Simulation summary

Al2Ni2PtRu [#99] by PBEsol -> compression modulus 211 GPa
Al2V3HfC2 [#156], neutral vanadium vacancy (Vac_V) (site 3 of 3), 32 atoms/cell by r²SCAN -> avg. 1NN radial relaxation around the defect (+ outward, − inward) 0.045 Å, displacement d_max of the most displaced host atom 0.074 Å
rhombohedral GaLaO3 [#167], Ba substitutional on La (BaLa), 1 of 8 replaced by r²SCAN -> computed largest Eg near the Fermi energy 4.335 eV, computed ε(lowest unoccupied) − ε(highest occupied) 0.000 eV [measured: undoped GaLaO3 (orthorhombic perovskite, Pnma): band gap 4.4 eV]
Mg4Ag4Bi3Sb [I4mm] by OFR2 -> electronic density of states near the Fermi level (within about 0.4 eV) 0.208 states/eV per atom
GaZn3Sr4 [#25], neutral Zn vacancy (VZn) (site 3 of 3), 32 atoms/cell by r²SCAN -> displacement d_max of the most displaced host atom 0.144 Å
ZrAg3KSe2S2 [#35] by PBEsol -> static εr 7.8
Ca2Ti2S5O [Fmm2] by PBEsol -> cell volume per atom 18.0 Å³ per atom
AlInBP3 [#156], (11-20) face, film 7.4 angstroms in thickness by r²SCAN -> EA 4.32 eV